First-principles data

formula	symmetry	method	result
Cs₂PbSn₂Se₄	C2/m, #12	r²SCAN+SOC	spin splitting of the valence band 0.00 meV; linear spin-splitting coefficient for holes 0.00 eV Å; CB spin splitting 0.00 meV; CB spin-splitting coefficient α 0.00 eV Å
ZnAu₂F₈	P2₁/c, #14	r²SCAN+SOC	spin splitting of the valence band 0.00 meV; linear spin-splitting coefficient for holes 0.00 eV Å; CB spin splitting 0.00 meV; CB spin-splitting coefficient α 0.00 eV Å
Ba₃Ca₃As₂P₄	P6̄2m, #189	r²SCAN+SOC	spin splitting of the valence band 0.00 meV; linear spin-splitting coefficient for holes 0.05 eV Å; CB spin splitting 0.00 meV
KMgAs	P4/nmm	r²SCAN+SOC	spin splitting of the valence band 0.00 meV; linear spin-splitting coefficient for holes 0.00 eV Å; CB spin splitting 0.00 meV; CB spin-splitting coefficient α 0.00 eV Å
C18H10O4	P-1	r²SCAN+SOC	spin splitting of the valence band 0.00 meV; linear spin-splitting coefficient for holes 0.00 eV Å; CB spin splitting 0.00 meV; CB spin-splitting coefficient α 0.00 eV Å
C₁₀H₁₈O₄S₂	P2₁/c, #14	r²SCAN+SOC	spin splitting of the valence band 0.00 meV; linear spin-splitting coefficient for holes 0.00 eV Å; CB spin splitting 0.00 meV; CB spin-splitting coefficient α 0.00 eV Å
SrAl2P2	P63/mmc	r²SCAN+SOC	spin splitting of the valence band 0.00 meV; linear spin-splitting coefficient for holes 0.00 eV Å; CB spin splitting 0.00 meV; CB spin-splitting coefficient α 0.00 eV Å
Tl2AgI3	R-3	r²SCAN+SOC	spin splitting of the valence band 0.00 meV; linear spin-splitting coefficient for holes 0.00 eV Å; CB spin splitting 0.00 meV; CB spin-splitting coefficient α 0.00 eV Å
C₈H₈Br₂	P2₁/c, #14	r²SCAN+SOC	spin splitting of the valence band 0.00 meV; linear spin-splitting coefficient for holes 0.00 eV Å; CB spin splitting 0.00 meV; CB spin-splitting coefficient α 0.00 eV Å
Sr₇H₁₂At₂	P6̄, #174	r²SCAN+SOC	spin splitting of the valence band 70 meV; CB spin splitting 13 meV
Rb₂AcBiSe₄	P2/m, #10	r²SCAN+SOC	spin splitting of the valence band 0.00 meV; linear spin-splitting coefficient for holes 0.00 eV Å; CB spin splitting 0.00 meV; CB spin-splitting coefficient α 0.00 eV Å
Tl₃AsS₄ fangite	-	r²SCAN+SOC	spin splitting of the valence band 0.00 meV; linear spin-splitting coefficient for holes 0.00 eV Å; CB spin splitting 0.00 meV; CB spin-splitting coefficient α 0.00 eV Å